compound  space group  system  theory  result
B6In4O15  R3  mobile holes (h⁺)  HSE06+SOC  (PF/τ)_max (300 K) 9.0 ×10¹⁰ W/(m K² s); (PF/τ)_max (600 K) 12 ×10¹⁰ W/(m K² s); (PF/τ)_max (900 K) 12 ×10¹⁰ W/(m K² s)
SeV  P63/mmc  at 600 kelvin  r²SCAN  cubic anharmonicity of the forces at classical thermal amplitudes as a percentage of the harmonic term 26; percentage contribution of four-phonon processes to the scattering of heat-carrying phonons 19; percentage of lattice thermal conductivity from wave-like tunnelling 3
Mg6MnNiO8  P4/mmm  at 300 kelvin  r2SCAN+U  grain-interior phonon thermal conductivity parallel to a at 100 nm grain size 14 W/mK; b-axis lattice thermal conductivity of a single 100 nm grain 14 W/mK; c-axis lattice thermal conductivity of a single 100 nm grain 8.0 W/mK
CrN2  P-6m2  mobile holes (h⁺)  HSE06+SOC  (PF/τ)_max (300 K) 4.4 ×10¹⁰ W/(m K² s); (PF/τ)_max (600 K) 14 ×10¹⁰ W/(m K² s); (PF/τ)_max (900 K) 29 ×10¹⁰ W/(m K² s)